Computed values

r²SCAN on HSE06 geometries run on Si, defect pair of a substitutional S dopant and a Cl interstitial defect, charge 0, spin 1/2, about Cs symmetry, nucleus: S with 2 Si at 2.18 Å, part of the defect, 3.28 Å from the atom with the most spin finished: Voronoi spin population of the atom = 0.020 electrons
ωB97M-V//ωB97X-D3(BJ) run on GeI₂ + Cl⁺ dissociation channel of isolated GeClI₂⁺ (remark: not checked against measurements) finished: reaction energy for dissociation at 0 K = 7.31 eV
r2SCAN meta-GGA run on amorphous In-Ga-Zn oxide (In:Ga:Zn = 2:1:2), O atom (bonded to 1 In, 1 Ga and 2 Zn; 3.39 Å from the defect) at an O vacancy (charge +2; the missing O was bonded to 1 In and 3 Zn; nearest metals Zn at 1.8 Å, Zn at 2.7 Å, In at 3.1 Å, Zn at 3.5 Å and Ga at 3.6 Å) (remark: such values missed their lab check; a learned potential made the glass; includes a lasting rearrangement of the glass; the sign means little, as η is near 1) finished: NQCC C_Q for ¹⁷O = -2.74 MHz, EFG tensor asymmetry = 0.90
PBEsol (partly with r²SCAN force constants) + T-matrix and Boltzmann transport run on aluminum nitride (AlN), Ni interstitial defect, charge state +2, 2 unpaired electrons, free-carrier scattering neglected, defect concentration 1 × 10²⁰ cm⁻³, directionally averaged (remark: the same calculation in r2SCAN missed its lab check on dopants that give free carriers; the defect's scattering is probably a little low; leaves out scattering by the defect's spin or reorientation) finished: κ_ph at 300 K for a 20 nm phonon-boundary scattering length = 25.9 W m-1 K-1, κ_ph at 300 K for a 100 nm phonon-boundary scattering length = 51.2 W m-1 K-1, κ_ph at 300 K for a 1000 nm phonon-boundary scattering length = 86.4 W m-1 K-1
rev-vdW-DF2 with HSE06 band edges run on o-HfO₂ (space group Pca2₁, orthorhombic), Mo substitutional on Hf, atoms exchanged with reservoirs of the pure elements (remark: not checked against measurements) finished: defect formation energy E^f for a mid-gap Fermi level = 5.85 eV, stable charge state q at midgap E_F = 0.00 e
B2GP-PLYP-D3(BJ)//ωB97X-D3(BJ) run on gaseous SiMe3(NEtMe), name: (ethylmethylamino)trimethylsilane (remark: not checked against measurements) finished: vertical ionization energy = 7.89 eV, adiabatic ionisation energy = 7.42 eV
transition-state theory on r²SCAN+rVV10 (no better than guessing on published processes) run on TiN(111), with a full layer of NH in the places of the next N versus amorphous HfO2 with 6.7 OH per nm², initial uptake of tetrakis(dimethylamido)hafnium after the inhibitor butanethiol (100 Pa; a full layer wherever it stays), at 10 Pa precursor (remark: this method missed its lab check on sticking probabilities; first steps on ideal surfaces, not a film's selectivity; one patch of a glass that a learned potential made; the limits are for a further step that takes 1 s or no time; this approach missed its lab check on selectivity; uptake on HfO2 may be too low) finished: lower limit of log10 of the uptake rate on NH-covered TiN over that on HfO2 (150 °C) = -7.2, lower limit of log10 of the uptake rate on NH-covered TiN over that on HfO2 (250 °C) = -7.5, upper limit of log10 of the uptake rate on NH-covered TiN over that on HfO2 (150 °C) = -2.9, upper limit of log10 of the uptake rate on NH-covered TiN over that on HfO2 (250 °C) = -1.8
optB88-vdW//rev-vdW-DF2 run on the reaction CN* → C* + N* on Ru(0001) (remark: the same calculation in rev-vdW-DF2 missed its lab check; the barrier may be too low, as DFT didn't follow the whole path) finished: intrinsic activation energy of the surface step, from the adsorbed reactant = 1.42 eV
transition-state theory on RPBE with r²SCAN+rVV10's prefactor run on single adatom of Ru at a step of type A (square microfacet) on Ag(111) (remark: the same calculation in r2SCAN+rVV10 missed its lab check on barriers; the adatom is metastable, as it's lower once it enters or rearranges the surface; the prefactor is assumed, and may be tenfold off; only a scale, as the barrier is under 3 kT) finished: rate constant k(25 °C) per path for descent of the step by the exchange mechanism = 2.8e+11 s⁻¹, rate constant k(100 °C) per path for descent of the step by the exchange mechanism = 3.6e+11 s⁻¹, rate constant k(250 °C) per path for descent of the step by the exchange mechanism = 4.9e+11 s⁻¹, rate constant k(400 °C) per path for descent of the step by the exchange mechanism = 5.8e+11 s⁻¹
r2SCAN meta-GGA run on tungsten silicide (WSi₂) (space group I4/mmm, tetragonal), C11b lattice, tensile axis [001], 4 GPa isotropic pressure maintained, all other σ_ij relaxed, σ and ε taken from the pressurized state finished: volumetric strain at a tensile strain of 1% = 0.6 %, volumetric strain at a tensile strain of 2.5% = 1.6 %, volumetric strain at a tensile strain of 5% = 3.2 %, volumetric strain at a tensile strain of 7.5% = 4.8 %
harmonic transition-state theory on RPBE//rev-vdW-DF2 run on the reaction Mo(NH)F4* → MoNF4* + H* on Mo/N-terminated β-Mo2N(001) finished: base-10 logarithm of the forward reaction rate constant in s⁻¹ at 200 °C = 0.9, base-10 logarithm of the forward reaction rate constant in s⁻¹ at 300 °C = 3.1, base-10 logarithm of the forward reaction rate constant in s⁻¹ at 400 °C = 4.7, log10 of the reverse rate coefficient in s⁻¹ per surface site at 300 °C, for unit coverages of the reacting species = 2.8
DFT-LDA run on Ruddlesden-Popper Sr2TiO4, (001) film clamped to the lattice of LaNiO3, space group I4/mmm, the ideal Ruddlesden-Popper cell's axes a ≤ b (remark: not checked against measurements) finished: a = 3.759 Å, length of lattice vector b = 3.759 Å, cell parameter along the c axis = 12.542 Å, cell volume per formula unit = 88.60 Å^3, average bond angle at the anions bridging octahedra = 180.0 °
r²SCAN + T-matrix and Boltzmann transport run on Ge, H interstitial defect, [defect] = 1×10²⁰ cm⁻³, q = -1, ignoring scattering from mobile carriers (remark: this method missed its lab check on dopants that give free carriers) finished: mean defect-induced phonon scattering rate at 0.5 THz = 0.019 ns⁻¹, mean defect-induced phonon scattering rate at 1 THz = 0.38 ns⁻¹, mean defect-induced phonon scattering rate at 1.5 THz = 4.4 ns⁻¹, mean defect-induced phonon scattering rate at 2 THz = 42 ns⁻¹, mean defect-induced phonon scattering rate at 3 THz = 25 ns⁻¹, mean defect-induced phonon scattering rate at 4 THz = 15 ns⁻¹
rev-vdW-DF2 run on RhCl₃ adsorbed on the Al/Rh-terminated RhAl(110) surface (remark: this method missed its lab check on binding energies; some starts fell apart, so it may be short-lived) finished: Gibbs adsorption energy within the harmonic approximation at 200 °C and 10 Pa = -3.23 eV, Gibbs adsorption energy within the harmonic approximation at 300 °C and 10 Pa = -2.95 eV, Gibbs adsorption energy within the harmonic approximation at 400 °C and 10 Pa = -2.68 eV
rev-vdW-DF2//r²SCAN+rVV10 run on pristine W(110), reaction Mo(NtBu)2(NMe2)2 → Mo(NtBu)(NMe2)2* + NtBu* (Mo(NtBu)2(NMe2)2 = bis(tert-butylimido)bis(dimethylamido)molybdenum) at a full inhibitor layer of acetylacetone (enol) (bound by Hacac → C5H7O2* + ½ H2; 2.7 per nm²), less one molecule per cell,, surface cell area 1.48 nm² (remark: not checked against measurements; the inhibitors move aside, over an unknown barrier) finished: transition-state energy relative to the separated reactants = 1.25 eV, energy barrier with respect to the adsorbed state = 1.43 eV, change in transition-state energy on inhibition, inhibited minus uninhibited, most favourable site on each surface = 5.70 eV, reaction energy from the separated reactants to the adsorbed products = 0.39 eV
ωB97M-V//ωB97X-D3(BJ) run on gas-phase ion-pair formation e⁻ + c-C4H2F4 → C4H2F3⁺ (SMILES F[C]1C=CC1(F)F) + F⁻ + e⁻, parent molecule: 3,3,4,4-tetrafluorocyclobutene (remark: not checked against measurements) finished: thermodynamic threshold energy at 0 K = 9.41 eV